[vdW-DF2] elpasolite K2LiAlH6, neutral H-site vacancy, 40-site supercell: net spin magnetisation per cell = 1 μ_B, maximum local spin moment = 0.344 μ_B
[PBEsol] Au1 Co8 (space group I4/mmm): unit-cell edge length a = 7.536 angstrom, lattice constant c = 3.544 angstrom, crystallographic density D_x = 11.03 g/cm³, mean distance to the closest neighbouring atom = 2.390 angstrom, shortest interatomic distance d_min = 2.358 angstrom
[PBEsol] Cd1 Sn2 Te3(100) surface (space group I4/mmm), 6.6 Å thick film: work function Φ = 4.36 eV
[MS-B86bl] Ag7 Au4 (space group P-6m2), Pt substituting for Au (11-fold site), 1 in every 16 substituted (remark: doubtful: it includes the strain energy of another functional's geometry): ΔE_sub = 0.23 eV
[PBEsol+D3(BJ)] Br1 Cl2 Rb1 Sr1 (space group P4/mbm): average electron effective mass = 0.40 m0
[PBEsol] Au5 Ta1 (space group C2/m): Debye temperature from elastic constants = 185.2 K
[r²SCAN+SOC] Nb1 Rh1 (space group P2/m), Pt substituting for Rh (site 2 of 2), 1 in every 12 substituted: DOS within ~0.4 eV of E_F = 0.899 states/eV per atom
[r²SCAN+SOC] BaRhF6 (barium hexafluororhodate(IV)) (space group R-3m): maximum local spin moment = 0.659 μ_B, largest single-atom μ_orb (magnitude) = 0.124 μ_B